{"formula": "Au4Ga3Sn3", "sg": "P3m1", "case": "cadmium-on-gallium substitution (site 1 of 3), dopant: Cd, 16.7%", "xc": "LDA", "electronic DOS in a window of about ±0.4 eV centered on the Fermi energy [states/eV per atom]": 0.340}
{"formula": "Cs2SrSn2S4", "sg": "C2/m", "xc": "r²SCAN", "heat of formation [eV atom⁻¹]": -1.30}
{"formula": "TaWRu6", "sg": "P4/mmm", "case": "neutral Ta-on-W antisite, 32-atom cell", "xc": "OFR2", "electronic DOS in a window of about ±0.4 eV centered on the Fermi energy [states/eV per atom]": 1.044}
{"formula": "NbMoAlC", "sg": "P6_3mc", "case": "chromium-on-molybdenum substitution, 1/8 substitution", "xc": "mBEEF", "remark": "doubtful: it includes the strain energy of another functional's geometry", "ΔE_sub [eV]": 0.63}
{"formula": "CaYPd5Si2", "sg": "P4/mmm", "case": "lanthanum-on-yttrium substitution, 1/4 substitution", "xc": "PBEsol", "ΔE_sub [eV]": 0.27}
{"formula": "MnFe2Pt(1 0 0)", "sg": "I4/mmm", "case": "film thickness 7.2 Å", "xc": "HSE12s", "remark": "not the ground state; doubtful", "workfunction [eV]": 3.80}
{"formula": "Ba3GaO5", "sg": "I4/mcm", "xc": "r²SCAN", "a-axis lattice constant [angstrom]": 7.224, "cell parameter along the c axis [angstrom]": 11.85}
{"formula": "SrMg2Ag", "sg": "Cmcm", "case": "(001) surface, 8.4 Å film", "xc": "PBEsol", "electronic DOS in a window of about ±0.2 eV centered on the Fermi energy [states/eV per atom]": 0.554}
{"formula": "In2Se5", "sg": "P1", "case": "Bi substituting for Se (site 4 of 5), 1 in 20", "xc": "r²SCAN", "remark": "doubtful: it includes the strain energy of another functional's geometry", "ΔE_sub [eV]": 0.85}
{"formula": "BaZn2Sb2(1 0 0)", "sg": "P4/nmm", "case": "film thickness 7.6 Å", "xc": "HSE06", "remark": "doubtful: it includes the strain energy of another functional's geometry", "surface energy γ [J/m²]": 0.39}
{"formula": "NaGdSe2(11-20)", "sg": "R-3m", "case": "film thickness 6.2 Å", "xc": "HSEsol", "ionisation energy [eV]": 4.80}
{"formula": "VAu3(10-10)", "sg": "P6_3/mmc", "case": "film thickness 9.9 Å", "xc": "PBEsol+DMFT", "remark": "not the ground state", "largest local d moment surviving at long times in the paramagnet [μ_B]": 3.160, "max. d-shell μ_inst [μ_B]": 3.358}
{"formula": "Pd3Se8", "sg": "R-3", "case": "iron-on-palladium substitution, 1/9 substitution", "xc": "HSE06", "remark": "doubtful: it includes the strain energy of another functional's geometry", "ΔE_sub [eV]": 0.39}
{"formula": "Pt2S2SeTe", "sg": "Cm", "case": "Bi substituting for Pt (next to 1 S, 2 Se and 3 Te), 1 in 12", "xc": "PET-OMat-S (machine-learned potential)", "remark": "doubtful: it includes the strain energy of another functional's geometry", "ΔE_sub [eV]": 1.49}
{"formula": "Pd2AuCu3(1 1 0)", "sg": "P4/mmm", "case": "film thickness 4.3 Å", "xc": "SOGGA", "remark": "doubtful: it includes the strain energy of another functional's geometry", "surface energy γ [J/m²]": 1.71}
{"formula": "Ca8RhAg2(1 0 0)", "sg": "C2/m", "case": "film thickness 8.7 Å", "xc": "SOGGA", "electronic DOS in a window of about ±0.2 eV centered on the Fermi energy [states/eV per atom]": 0.721}
{"formula": "double perovskite Ba2EuNbO6", "sg": "I4/m", "case": "neutral oxygen vacancy (4-fold site), 30 atoms per supercell, pure elements as reference", "xc": "SevenNet-0 (machine-learned potential)", "defect formation energy [eV]": 2.36}
{"formula": "Ga2Al5As4Sb3", "sg": "R3m", "case": "neutral antimony on the arsenic site (site 1 of 4), periodic cell with 42 atoms", "xc": "r²SCAN", "average displacement of first-nearest-neighbor atoms away from the defect site [angstrom]": 0.137, "largest atomic shift in the host crystal [angstrom]": 0.173}
{"formula": "pyrite-type PbO2", "sg": "Pa-3", "case": "iridium-on-lead substitution, 1/8 substitution", "xc": "HSE06", "remark": "doubtful: the moment doesn't fit the electron count, so bands are partly filled on this k-mesh", "computed energy separation between the highest filled and lowest empty states [eV]": 0.000, "net spin magnetization integrated over the cell [μ_B]": 1.25, "largest single-site spin moment (m_max) [μ_B]": 0.783}
{"formula": "TiPd(1 1 0)", "sg": "P4/mmm", "case": "film thickness 21.7 Å", "xc": "WC", "remark": "doubtful: it includes the strain energy of another functional's geometry", "surface energy γ [J/m²]": 2.12}
{"formula": "RaCd2P2", "sg": "P-3m1", "case": "(11-20) surface, 4.4 Å film", "xc": "PBEsol", "surface energy γ [J/m²]": 0.60}
{"formula": "NbPd2Al3", "sg": "P4/mmm", "xc": "HSE06", "electronic DOS in a window of about ±0.4 eV centered on the Fermi energy [states/eV per atom]": 0.269}
{"formula": "NaCl-type NpN(0 0 1)", "case": "film thickness 9.6 Å", "xc": "HISS", "computed VBM–CBM gap [eV]": 0.00, "lab value": "bulk NpN (NaCl type, Fm-3m): band gap = 0 eV (metallic, no gap)"}
{"formula": "FeCoPt6", "sg": "Fm-3m", "xc": "HISS", "computed VBM–CBM gap [eV]": 0.00}
{"formula": "Hf4Fe(1 0 0)", "sg": "I4/m", "case": "film thickness 11.5 Å", "xc": "PBEsol", "workfunction [eV]": 3.66}
{"formula": "Zr5Pb3Sb", "sg": "P6_3/mcm", "xc": "r²SCAN", "electronic DOS in a window of about ±0.4 eV centered on the Fermi energy [states/eV per atom]": 0.469}
{"formula": "ZrS2Br2", "sg": "C2/m", "case": "two-dimensional (2D) nanosheet, 1 ML", "xc": "HISS", "computed VBM–CBM gap [eV]": 2.93}
{"formula": "IrPtGe", "sg": "F-43m", "case": "neutral interstitial platinum, 24 atoms per supercell, pure elements as reference", "xc": "vdW-DF3-opt1", "defect formation energy [eV]": 2.19}
{"formula": "Mg2MnCl6", "case": "two-dimensional (2D) nanosheet", "xc": "r2SCAN+rVV10", "conduction band minimum below the vacuum level [eV]": 3.76}
{"formula": "α-MoB2(11-20)", "sg": "P6/mmm", "case": "film thickness 6.0 Å", "xc": "r²SCAN", "surface energy γ [J/m²]": 2.17}
{"formula": "SnZnS2", "sg": "P6_3mc", "xc": "rVV10", "computed minimum direct band gap [eV]": 1.317}
{"formula": "Cs2KRbMg2Cd2Sb4", "sg": "Fmm2", "xc": "HSE06", "mass density [g/cm³]": 4.477, "avg. NN distance r_NN [angstrom]": 3.208, "a-axis lattice constant [angstrom]": 9.757, "lattice constant b [angstrom]": 9.767, "cell parameter along the c axis [angstrom]": 17.92, "average bond length from Rb to its 8 closest atoms [angstrom]": 3.792}